Compound & Space group & Method & Result \\
\hline
LaY3Sb4 & Cmmm & r2SCAN+rVV10 & elastic constant (C44) 25.8 GPa; elastic constant (C55) 67.7 GPa; elastic constant (C66) 25.9 GPa \\
Cl$_{6}$Cs$_{2}$Mo & Fm-3m & r2SCAN+U+rVV10 & elastic constant (C11) 19.1 GPa; elastic constant (C12) 14.6 GPa; elastic constant (C44) 11.0 GPa \\
BaSrAu2Ga2 & P-3m1 & DFT (r2SCAN) & elastic constant (C11) 86.6 GPa; elastic constant (C12) 56.2 GPa; elastic constant (C13) 38.5 GPa; elastic constant (C33) 47.8 GPa; elastic constant (C44) 17.3 GPa; elastic constant (C14) 0.6 GPa \\
AsS$_{3}$Sr & P1 & r2SCAN+rVV10 & elastic constant (C11) 23.3 GPa; elastic constant (C12) 23.9 GPa; elastic constant (C13) 22.6 GPa; elastic constant (C22) 41.0 GPa; elastic constant (C23) 23.2 GPa; elastic constant (C33) 58.2 GPa \\
Co$_{4}$Mn$_{3}$Sb & I4/mmm & DFT (r2SCAN) & elastic constant (C11) 356 GPa; elastic constant (C12) 75.2 GPa; elastic constant (C13) 144 GPa; elastic constant (C33) 289 GPa; elastic constant (C44) 146 GPa; elastic constant (C66) 72.8 GPa \\
Ca$_{3}$Gd$_{4}$O$_{9}$ & R3 & DFT (r2SCAN) & elastic constant (C15) 3.8 GPa \\
AgAl$_{5}$Zn$_{6}$ & C2/m & DFT (r2SCAN) & elastic constant (C11) 124 GPa; elastic constant (C12) 81.3 GPa; elastic constant (C13) 75.9 GPa; elastic constant (C22) 128 GPa; elastic constant (C23) 52.6 GPa; elastic constant (C33) 144 GPa \\
Cu$_{2}$NbO$_{8}$Sr$_{2}$Y & P4/mmm & DFT (r2SCAN) & elastic constant (C11) 362 GPa; elastic constant (C12) 116 GPa; elastic constant (C13) 72.3 GPa; elastic constant (C33) 188 GPa; elastic constant (C44) 51.2 GPa; elastic constant (C66) 102 GPa \\
AgCrTi$_{2}$ & P4/mmm & DFT (r2SCAN) & elastic constant (C11) 213 GPa; elastic constant (C12) 47.9 GPa; elastic constant (C13) 94.2 GPa; elastic constant (C33) 115 GPa; elastic constant (C44) 72.8 GPa; elastic constant (C66) 34.2 GPa \\
Na$_{2}$S$_{5}$ & Pnma & DFT (r2SCAN) & elastic constant (C11) 31.2 GPa; elastic constant (C12) 10.0 GPa; elastic constant (C13) 15.1 GPa; elastic constant (C22) 38.4 GPa; elastic constant (C23) 13.9 GPa; elastic constant (C33) 30.3 GPa \\
LaNi$_{4}$Sn$_{12}$ & Im-3 & DFT (r2SCAN) & elastic constant (C11) 149 GPa; elastic constant (C12) 46.5 GPa; elastic constant (C44) 22.9 GPa \\
TaW & Cmmm & DFT (r2SCAN) & elastic constant (C44) 95.1 GPa; elastic constant (C55) 82.7 GPa; elastic constant (C66) 54.0 GPa \\
Co$_{6}$Fe$_{5}$Si & Immm & DFT (r2SCAN) & elastic constant (C11) 385 GPa; elastic constant (C12) 147 GPa; elastic constant (C13) 80.2 GPa; elastic constant (C22) 311 GPa; elastic constant (C23) 148 GPa; elastic constant (C33) 385 GPa \\
Ge$_{2}$S$_{3}$Sc$_{6}$Se & C2/m & DFT (r2SCAN) & elastic constant (C11) 196 GPa; elastic constant (C12) 37.8 GPa; elastic constant (C13) 36.0 GPa; elastic constant (C22) 163 GPa; elastic constant (C23) 68.8 GPa; elastic constant (C33) 165 GPa \\
HgBeS2 & Pna21 & DFT (r2SCAN) & elastic constant (C44) 30.5 GPa; elastic constant (C55) 28.0 GPa; elastic constant (C66) 34.3 GPa \\
Ga$_{9}$Ni$_{13}$ & C2/m & DFT (r2SCAN) & elastic constant (C44) 80.8 GPa; elastic constant (C55) 56.0 GPa; elastic constant (C66) 65.7 GPa; elastic constant (C15) 6.7 GPa; elastic constant (C25) 14.6 GPa; elastic constant (C35) -19.4 GPa \\